1. iridium monoboride (space group Cmcm): r²SCAN+SOC E_f -0.23 eV atom⁻¹
2. Sn6SiO8 (space group F-43m): DFT-r2SCAN E_f -1.67 eV atom⁻¹
3. Cs4Pb3GeSb4 (space group Cm): PET-MAD-S 1.6+D3(BJ) (machine-learned potential) E_f -0.43 eV atom⁻¹
4. CrAu8Ag2 (space group P-1): rMS-RPBEl (remark: not the ground state; doubtful: it includes the strain energy of another functional's geometry) E_f -0.04 eV atom⁻¹
5. SrRhZn (space group Pnma): DFT-PBEsol E_f -0.29 eV atom⁻¹
6. ordered AlP0.5Sb0.5 (space group Pmn2_1): vdW-DF-C09 E_f -0.32 eV atom⁻¹
7. ZnTeMoO6 (space group P21212), sheet, 1 layer: r²SCAN+D3(BJ) E_f -1.64 eV atom⁻¹
8. Zn2Si2PAs3 (space group C2): PBEsol+D3(BJ) E_f -0.10 eV atom⁻¹
9. Fe2AlB2 (space group P4/mbm): DFT-HSE06 (remark: doubtful: it includes the strain energy of another functional's geometry) E_f -0.13 eV atom⁻¹
10. CaMgAl4 (space group F-43m): DFT (LDA) E_f -0.18 eV atom⁻¹
11. orthorhombic TlO4Cl (space group Pnma): DFT (LDA) (remark: doubtful: it includes the strain energy of another functional's geometry) E_f -0.44 eV atom⁻¹; vs experiment: formation enthalpy = -138 kJ/mol, or -0.238 eV/atom (orthorhombic, 298 K)
12. CsNaHgF6 (space group P312): vdW-DF3-opt2 (remark: doubtful: it includes the strain energy of another functional's geometry) E_f -1.86 eV atom⁻¹
13. In4PAsBiSb (space group Pm): DFT-PBEsol E_f -0.05 eV atom⁻¹
14. FeCoNi4 (space group Pmm2): r²SCAN+rVV10 (remark: doubtful: it includes the strain energy of another functional's geometry) E_f -0.05 eV atom⁻¹
15. WReS4 (space group Cm): DFT (LDA) (remark: doubtful: it includes the strain energy of another functional's geometry) E_f -0.75 eV atom⁻¹
16. CaNi2Pd2Ga6 (space group Amm2): DFT-PBEsol E_f -0.53 eV atom⁻¹
17. AgSnCl3 (space group R-3): DFT-HSE06 E_f -0.83 eV atom⁻¹
18. Cs2VOF5 (space group I4mm): DFT-r2SCAN E_f -3.09 eV atom⁻¹
19. SrPbPt2F12 (space group R-3m): SevenNet-0 (machine-learned potential) E_f -2.02 eV atom⁻¹
20. TaSnSSe3 (space group Pm), two-dimensional structure, 1 layer: DFT (LDA) (remark: doubtful: it includes the strain energy of another functional's geometry) E_f -0.56 eV atom⁻¹
21. Sc2In3AlN6 (space group P31m): MACE-MPA-0 (machine-learned potential) E_f -0.75 eV atom⁻¹
22. CuBSSe (space group Cc): r²SCAN+SOC (remark: doubtful: it includes the strain energy of another functional's geometry) E_f -0.31 eV atom⁻¹
23. BaFeNiP2O8 (space group R3): GAM (remark: doubtful: it includes the strain energy of another functional's geometry) E_f -1.89 eV atom⁻¹
24. Y2Co3Rh (space group R-3m): SOGGA11 (remark: not the ground state; doubtful) E_f -0.37 eV atom⁻¹
25. LaMo2Si2C (space group P4/mmm): MACE-MPA-0 (machine-learned potential) E_f -0.52 eV atom⁻¹
26. Ba2NF (space group R-3m): DFT-PBEsol E_f -1.81 eV atom⁻¹
27. La3Zn2Sn2 (space group Immm): r²SCAN+SOC (remark: doubtful: it includes the strain energy of another functional's geometry) E_f -0.73 eV atom⁻¹
28. Ta2W3S8Se2 (space group Cm): HSE06+D3(BJ) (remark: doubtful: it includes the strain energy of another functional's geometry) E_f -1.04 eV atom⁻¹
29. Au2Zn2In (space group I4/mmm): DFT-HSE06 (remark: doubtful: it includes the strain energy of another functional's geometry) E_f -0.17 eV atom⁻¹
30. Na4CdAs2 (space group R-3m): PET-MAD-S 1.6 (machine-learned potential) E_f -0.52 eV atom⁻¹
31. SrAgAl5Ga (space group P4mm): DFT-HSE06 E_f -0.22 eV atom⁻¹
32. Cu2ZnGeTeSe3 (space group Cm): DFT-r2SCAN E_f -0.37 eV atom⁻¹